compound	symmetry	system	theory	result
Sc3In2AlN6	C2/m	-	PET-MAD-S 1.6 (machine-learned potential)	average volume per atom 11 A^3/atom
Y2InGaSe6	P-6m2	at 4 GPa	HSE06 hybrid DFT	calculated band gap 0.5 eV